Computed values

| crystal | case | theory | remark | electromechanical coupling kt² [%] |
|---|---|---|---|---|
| wurtzite BeO doped with 25% Zn on the cation sites | fully relaxed, single Be$_{36}$Zn$_{12}$O$_{48}$ SQS | LDA | not checked against measurements | 1.7 |